the gas-phase reaction SiH2(CH3)2 → Si(CH3)2 + H2 was studied in transition-state theory on CCSD(T)//PBE0-D3(BJ) with Lindemann falloff (remark: the same calculation in ωB97M-V missed its lab check on main-group rates), where its log₁₀ of the unimolecular rate constant k_uni (s⁻¹) at 300 °C in 100 Pa of N₂ equals -11.8.

outward diffusion of H at the Al(111) surface (2.0 H atoms/nm², from its most stable site 2.15 to 4.3 Å deep to that up to 2.15 Å deep, no tunneling) was studied in rev-vdW-DF2 + harmonic transition-state theory, where its log₁₀[k(200 °C)/s⁻¹] equals 9.9, its log₁₀[k(300 °C)/s⁻¹] equals 10.4 and its log₁₀[k(400 °C)/s⁻¹] equals 10.9.

inward diffusion of F at the Si-terminated Mo3Si(110) surface (1.5 F atoms/nm², from its most stable site on the surface to that up to 2.15 Å deep) was studied in r2SCAN+rVV10 + harmonic transition-state theory on rescaled rev-vdW-DF2 geometries and vibrations (remark: not checked against measurements; the saddle leads to a state with a displaced host atom), where its log₁₀[k(200 °C)/s⁻¹] equals -47.5, its log₁₀[k(300 °C)/s⁻¹] equals -37.1 and its log₁₀[k(400 °C)/s⁻¹] equals -29.7.

outward diffusion of C at the Co/Si-terminated CoSi(100) surface (1.3 C atoms/nm², from its most stable site up to 2.15 Å deep to that on the surface) was studied in rev-vdW-DF2 + harmonic transition-state theory (remark: not checked against measurements; almost no barrier, so only a formal rate), where its log₁₀[k(200 °C)/s⁻¹] equals 12.9, its log₁₀[k(300 °C)/s⁻¹] equals 12.9 and its log₁₀[k(400 °C)/s⁻¹] equals 12.9.

Within transition-state theory on ωB97M(2)//PBE0-D3(BJ) with Lindemann falloff, the gas-phase reaction Al(CH3)3 → Al(CH2)(CH3) + CH4 (remark: the same calculation in ωB97M-V missed its lab check on main-group rates) is found to have a log₁₀ of the unimolecular rate constant k_uni (s⁻¹) at 300 °C in 100 Pa of N₂ of -17.0.

the gas-phase reaction SiH3Cl → SiH2 + HCl was studied in transition-state theory on ωB97M(2)//ωB97M-V with Lindemann falloff (remark: the same calculation in ωB97M-V missed its lab check on main-group rates; the saddle lies below the separated products), where its log₁₀ of the unimolecular rate constant k_uni (s⁻¹) at 300 °C in 100 Pa of N₂ equals -15.2.

The reaction B-O + HF → B-F + H-O of one molecule with one B-O bond in BPSG (Si₂₈B₆P₄O₇₅ model, Si:B:P = 14:3:2) (at one 1.36 Å bond picked for a low transition state, with the attacked B bonded to 3 O, and the leaving O to 1 B and 1 Si at an angle of 139° to the bond) was studied in transition-state theory on r2SCAN+rVV10 (remark: not checked against measurements; the glass is a bond-switching model; may be several orders of magnitude too high; the attacked bond doesn't fully break; no tunnelling or back reaction), where its decadic logarithm of the rate coefficient in s⁻¹ for a molecule in the site neighbouring the bond at 25 °C equals -3.2 and its log10 of the reaction rate per bond in s⁻¹ at 25 °C, in equilibrium with the gas at 1 bar equals -3.3.

Within transition-state theory on r2SCAN+rVV10, the reaction Si-C + NH3 → Si-NH2 + H-C of one molecule with one Si-C bond in a-SiCN:H with 21 at.% H (modeled as Si₄₆N₃₂C₂₆H₂₈) (at one 1.91 Å bond picked for a low product, with the attacked Si bonded to 2 N and 2 C, and the leaving C to 1 H and 3 Si at angles of 84°, 114° and 122° to the bond) (remark: not checked against measurements; the glass is a bond-switching model; this glass's gap and easiest reactions may be those of defects; may be several orders of magnitude too high; no tunnelling or back reaction) is found to have a decadic logarithm of the rate coefficient in s⁻¹ for a molecule in the site neighbouring the bond at 25 °C of 1.5 and a log10 of the reaction rate per bond in s⁻¹ at 25 °C, in equilibrium with the gas at 1 bar of -18.0.

the gas-phase reaction SiF(CH3)3 → SiF(CH2)(CH3) + CH4 was studied in transition-state theory on ωB97M-V//PBE0-D3(BJ) with Lindemann falloff (remark: this method missed its lab check on main-group rates), where its log₁₀ of the unimolecular rate constant k_uni (s⁻¹) at 300 °C in 100 Pa of N₂ equals -19.9.

Within r2SCAN+rVV10 + harmonic transition-state theory on rescaled rev-vdW-DF2 geometries and vibrations, H diffusion away from the bulk at the Si-terminated NiSi₂(111) surface (2.0 H atoms/nm², from its most stable site 2.58 to 5.16 Å deep to that up to 2.58 Å deep, no tunneling) (remark: not checked against measurements) is found to have a log₁₀[k(200 °C)/s⁻¹] of 10.9, a log₁₀[k(300 °C)/s⁻¹] of 11.4 and a log₁₀[k(400 °C)/s⁻¹] of 11.7.

The reaction Si-C + H2O → Si-OH + H-C of one molecule with one Si-C bond in non-crystalline silicon oxycarbide containing 9 atom % C but no H (simulation cell Si₄₂C₁₀O₆₄) (at one 1.94 Å bond picked for a low transition state, with the attacked Si bonded to 3 O and 1 C, and the leaving C to 4 Si at angles of 106°, 110° and 114° to the bond) was studied in transition-state theory on r2SCAN+rVV10 (remark: not checked against measurements; the glass is a bond-switching model; may be several orders of magnitude too high; no tunnelling or back reaction), where its decadic logarithm of the rate coefficient in s⁻¹ for a molecule in the site neighbouring the bond at 25 °C equals -5.2 and its log10 of the reaction rate per bond in s⁻¹ at 25 °C, in equilibrium with the gas at 1 bar equals -5.2.

inward transport of nitrogen atoms at the (111)-oriented iridium surface (the most weakly bound atom of an adsorbed layer of 5.2 N atoms/nm² (3 per cell), with the others left on the surface, from its most stable site on the surface to that up to 2.15 Å deep) was studied in BEEF-vdW + harmonic transition-state theory on rescaled rev-vdW-DF2 geometries and vibrations (remark: not checked against measurements; metastable, as a structure with two adatoms bonded lies lower), where its log₁₀[k(200 °C)/s⁻¹] equals -11.4, its log₁₀[k(300 °C)/s⁻¹] equals -7.2 and its log₁₀[k(400 °C)/s⁻¹] equals -4.2.